Simulation summary

1. Sc₃Hf₃Ti₂N₈ [R3̄m]: SevenNet-0 (machine-learned potential) C44 130.0 GPa, maximum zone-centre vibrational frequency of the computational cell 592.1 cm⁻¹, Sc₃Hf₅N₈–Sc₃Ti₅N₈ mixing energy (R3̄m endmembers as reference) -7.407 meV per atom, Poisson's ratio (Voigt–Reuss–Hill average) 0.311, longitudinal wave speed cL in a polycrystal 6.983 km s⁻¹, shear sound speed (polycrystalline) 3.659 km s⁻¹
2. HfPd2In [P4/mmm], (110) surface, 4.7 Å film: r2SCAN+SOC (remark: doubtful: it includes the strain energy of another functional's geometry) E_surf 1.18 J/m^2